diamond-cubic Ge, complex of a substitutional Bi impurity and a substitutional C impurity, at the measured lattice, charge 0, spin 1/2, about C3v symmetry, nucleus: Bi with 1 C at 2.56 Å and 3 Ge at 2.71 to 2.72 Å, part of the defect, 2.56 Å from the atom with the most spin by r²SCAN on HSE06 geometries (remark: the isotropic part lacks core polarization) -> ²⁰⁹Bi isotropic hyperfine coupling constant A_iso 7402 MHz, anisotropic ²⁰⁹Bi hyperfine constant b (A∥ = a + 2b) -13.0 MHz
reaction Mo(CH2CHCH2)Cp(CO)2* + H* → Mo(CH2CHCH2)(CO)2* + CpH* on Mo(110) precovered with 11.4 H per nm², A = 1.75 nm² by harmonic transition-state theory on r²SCAN+rVV10//rev-vdW-DF2 (remark: the same calculation in rev-vdW-DF2 missed its lab check on clean surfaces' barriers; an adsorbed state may be short-lived; the barrier may be too high, as the path starts above the reactants' lowest state; only an estimate, as no saddle converged; may be too fast, as any rise to the separated fragments isn't counted) -> log10(kf/s⁻¹) at 200 °C, per site at unit coverages -20.2, log10(kf/s⁻¹) at 300 °C, per site at unit coverages -14.1, log10(kf/s⁻¹) at 400 °C, per site at unit coverages -9.8
clean α-Al₂O₃(0001) slab, surface Al atom (bonded to 3 O, and to N of the adsorbate; 0.3 Å above the adsorbate-free surface's top heavy atom) beside intact adsorbed HNEtMe, adsorbed at a surface density of 0.73 × 10¹⁴ per cm² by HSE06 ΔSCF on r²SCAN+rVV10 geometries -> ΔEB(Al 2p3/2) relative to the substrate line -0.43 eV
elementary step SiH₃Cl(ads) → SiH₃(ads) + Cl(ads) on PF₃-precovered (2.9 nm⁻²) δ-Ni₂Si(100) with Ni termination, indexed in the b < a < c setting, A = 1.05 nm² by rev-vdW-DF2 (remark: the barrier may be too high, as the path starts above the reactants' lowest state; the layer rearranges into a higher form than its reference, and a lower one may exist) -> breaking Si-Cl bond distance at the TS 2.81 Å, imaginary frequency of the transition state (magnitude, rigid slab) 115 cm^-1, Bader charge on the adsorbate in the transition state (net) -0.31 e, zero-point vibrational energy correction to the forward reaction barrier -0.02 eV
aqueous cleavage of the Si-Si bond of SiH(NH2)2-SiH3 (a cluster model of silicon-rich nitride) by water, associative mechanism, in pure water, 3 extra water molecules treated explicitly by DLPNO-CCSD(T)/CBS//B3LYP-D4 plus ωB97M-V/SMD solvation (remark: this method missed its lab check) -> Gibbs energy ΔG at 25 °C of the third intermediate (an adduct) referenced to infinitely separated reactants -16.5 kJ/mol, Gibbs energy of the fourth transition state relative to the separated reactants (Si-Si breaks, 25 °C) 13.8 kJ/mol, free energy of the fourth intermediate referenced to the isolated reactants, bond broken with a new group on the centre, T = 25 °C -22.6 kJ/mol, Gibbs free energy of TS5 (H transfer) relative to the separated reactants at 25 °C -13.3 kJ/mol, G_rel of the product complex (25 °C, reference: infinitely separated reactants) -119.4 kJ/mol
Mo3Si [Pm-3n], free-standing 0.59 nm diameter [111] nanowire, 16 atoms per repeat, as Mo12Si4 by RPBE on rescaled r²SCAN geometries (remark: functionals differ widely on its moments) -> smeared DOS at EF (Fermi level inside the gap) 0.343 states/(eV atom)
NH2 adsorbed on Ir(111) precovered with 1.9 hfac per nm², 1.61 nm² cell, hfac: hexafluoroacetylacetonate by rev-vdW-DF2 (remark: the layer rearranges into a higher form than its reference, and a lower one may exist) -> net charge of the adsorbed species by Bader analysis -0.11 e, change in surface work function after adsorption -0.14 eV, wavenumber of the stiffest harmonic adsorbate mode 3335 cm^-1
Mn segregated to the coincidence interface between Ir(111) and TiN(001), one impurity atom per 1.02 nm², near-coincidence match of 16:11 surface cells, in-plane rotation 4.3°, misfit accommodated by straining TiN 3.6% and 0.3% by DFT-PBEsol (remark: not checked against measurements; an idealized interface, with no sites tried inside the TiN) -> solute segregation energy to the lowest-energy site from a substitutional site in bulk Ir (negative if bound) 0.07 eV
reaction Mo((CH3)3CNH)((CH3)3CN)(NH2)* → Mo((CH3)3CNH2)((CH3)3CN)(NH)* on Mo/N-terminated β-Mo2N(001) by harmonic transition-state theory on optB88-vdW//rev-vdW-DF2 (remark: the same calculation in rev-vdW-DF2 missed its lab check on barriers) -> log₁₀ of the backward rate constant kb (s⁻¹) at 300 °C 8.0
monoclinic ZrO2 [P21/c], C on O's site next to Nb on Zr's site, charge -2, spin 1/2, on the O site with 4 Zr at a mean 2.21 Å, about C1 symmetry, nucleus: Zr with 7 O at 2.06 to 2.27 Å, 3.46 Å from the atom with the most spin by DD-PBE0 on HSE06 geometries -> spin density integrated over the atom's Voronoi cell 0.006 electrons
amorphous In-Ga-Zn oxide (In:Ga:Zn = 1:3:6), Zn atom (bonded to 4 O; 3.77 Å from the defect) at an O vacancy holding one H (charge +1; as H on metal; the missing O was bonded to 1 Ga and 3 Zn; nearest metals Zn at 1.7 Å, Zn at 2.1 Å, Ga at 2.7 Å, Zn at 2.7 Å and Ga at 3.5 Å) by DFT-r2SCAN (remark: such values missed their lab check; a learned potential made the glass) -> C_Q(⁶⁷Zn) 23.6 MHz, EFG asymmetry parameter η 0.48
P [Cmce], (010) cleavage, black-P (A17) type, a < c < b, cut between atomic planes 3.22 Å apart by r²SCAN+rVV10 -> elastic stiffness C′_33 (x′_3 along the plane normal) 47 GPa
Si–Si oxidation reaction between the HO₂⁻ anion and the SiH₂(SiH₃)–SiH₃ molecular cluster model of silicon in water, stepwise oxidation mechanism, 4 additional explicit waters, etchant concentration 1 mol/L by ωB97M-V/SMD//B3LYP-D4 (remark: this method missed its lab check; the change with temperature is unreliable) -> ΔG‡ at 80 °C (maximum rise in G from the reactants or any prior minimum) 59.9 kJ/mol, log10(k_Eyring/s⁻¹) per bond at 80 °C with 1 mol/L etchant 4.0
amorphous oxide of In and Ga in the atomic ratio 1:2, hydroxyl's H at interstitial H (charge +1) by HSE06 on r²SCAN geometries (remark: such values missed their lab check, which had only other elements; a learned potential made the glass; some sites aren't minima in HSE06; some sites include a lasting rearrangement of the glass) -> absolute ²H quadrupole coupling constant C_Q, averaged over 32 sites 0.226 MHz, smallest ²H NMR quadrupolar coupling magnitude C_Q in a set of 32 sites 0.161 MHz, max abs(C_Q) for ²H over 32 sites 0.290 MHz, site-to-site variation in the absolute ²H quadrupole coupling constant C_Q (1σ, 32 sites) 0.041 MHz, size of the quadrupole coupling C_Q of ²H, mean over the 7 sites where its O is bonded to 2 Ga 0.243 MHz, avg. absolute ²H QCC (C_Q, 7 sites, attached O bonded to 2 In + 1 Ga) 0.199 MHz
tmm adsorbed on Al-terminated NiAl(100), tmm: trimethylenemethane by r²SCAN+rVV10//rev-vdW-DF2 (remark: the same calculation in rev-vdW-DF2 missed its lab check) -> formation energy relative to CH₄(g) and H₂(g) 2.00 eV
the gas-phase protolysis AlH(CH3CH(CH3)O)(CH3) + H2 → AlH2(CH3CH(CH3)O) + CH4 by ωB97M-V//ωB97X-D3(BJ) (remark: this method missed its lab check on activation energies) -> enthalpy of the singlet transition state relative to the separated reactants at 298 K 134.4 kJ/mol
one Pt atom on free-standing pristine monolayer 1H-WSe₂, at 2% biaxial tension by rev-vdW-DF2 on r²SCAN+rVV10 geometries (remark: the same calculation in r2SCAN+rVV10 missed its lab check; the top is a crossing of two electronic states) -> ETS (through-sheet penetration, free atom = 0) -1.03 eV
Si-O bond-breaking step in wet etching of SiO₂ (modeled by the SiF₃-OSiH₃ cluster) by liquid water, 1 extra explicit H2O, pure water, associative mechanism by r²SCAN-D4/SMD//B3LYP-D4 (remark: this method missed its lab check) -> G(reactant complex) − G(separated reactants) at 25 °C 15.7 kJ/mol, Gibbs free energy of the first intermediate (adduct) relative to the separated reactants at 25 °C 10.8 kJ/mol, G_rel of the 2nd TS (2 H transfers, T = 25 °C, zero at isolated reactants) 43.6 kJ/mol, free energy of intermediate 2 (an adduct) with respect to the isolated reactants at 25 °C 24.5 kJ/mol, relative Gibbs energy of TS3 (Si-O scission, 25 °C, separated reactants = 0) 27.7 kJ/mol, G_rel of the product complex (25 °C, reference: infinitely separated reactants) 16.9 kJ/mol
monoclinic HfO2 [P21/c], Sn on Hf's site next to W on Hf's site, charge -2, spin 1, about C1 symmetry, nucleus: W with 7 O at 1.97 to 2.21 Å, part of the defect and with the most spin by r²SCAN on HSE06 geometries (remark: transition-metal guests' couplings missed their lab check; the orbital term is left out, and may be large; the isotropic part lacks core polarization; in a test radical the isotropic part was over 25% off the all-electron value) -> dipolar hyperfine constant T(¹⁸³W) (A∥ = A_iso + 2T) -8.40 MHz
[Cu(NO₃)₃(H₂O)]²⁻ dianion in the aqueous phase, tetrahedral, singlet, ligand bound by 3 O; ligand, in any protonation state: nitrate by ωB97M-V/SMD//B3LYP-D4 with 12 explicit outer waters -> total intrinsic atomic orbital (IAO) charge on the outer waters -0.25 e
β-Si₃N₄(0001) functionalized with NH₂ at 6.0/nm² and NH at 6.0/nm², loss peak (mostly the rock of CH3 bonded to N) in the infrared difference spectrum (after less before, reacting groups only, field normal to the surface, 20 cm-1 line width) of the step N-Hf(NH2)(NEtMe)2* + NH3 → N-Hf(NH2)2(NEtMe)* + HNEtMe (earlier: Hf(NEtMe)4 binds at N-H and loses NEtMe as HNEtMe, then NH3 replaces the grafted group's NEtMe with NH2, releasing HNEtMe), simulation cell of 1.5 nm² by r²SCAN+rVV10 (remark: not checked against measurements; the product may have lower forms) -> equivalent single-line IR intensity of the bleach (peak-height basis, per cell) 5.0 km/mol
amorphous SiO₂ surface carrying 4.1 × 10¹⁴ OH/cm², band of the Si-O stretch of O bonded to Mo and Si (mixed with the antisymmetric Mo-O stretch of O bonded to Mo and Si; one mode per cell) at the reacting site after the step O-H* + O-MoOCl3* → (O)2MoOCl2* + HCl (earlier: MoOCl4 binds at O-H and loses Cl as HCl), simulation cell of 1.5 nm² by DFT-PBEsol (remark: such values missed their lab check in r2SCAN+rVV10; one small patch, and a learned potential made the glass; another conformer than in r2SCAN+rVV10; the product may have lower forms) -> harmonic vibrational wavenumber ν̃ 918 cm^-1
gas-phase proton-transfer reaction Ta(CH₃O)Br₄ + CH₃OH → Ta(CH₃O)₂Br₃ + HBr by ωB97M-V//ωB97X-D3(BJ) -> κ_Eck at 100 °C for the highest-lying TS 1, κ_Eck at 200 °C for the highest-lying TS 1, κ_Eck at 300 °C for the highest-lying TS 1, κ_Eck at 400 °C for the highest-lying TS 1
the aqueous equilibrium [Sb(OH)3] + H4SiO4 ⇌ [Sb(H3SiO4)(OH)2] + H2O, ligand, in any protonation state: silicate by ωB97M-V/C-PCM//B3LYP-D4 with no outer waters (remark: not checked against measurements, and ωB97M-V/SMD's mean absolute error on binding constants is 9.3 log units) -> common logarithm of the reaction equilibrium constant at 25 °C 0.2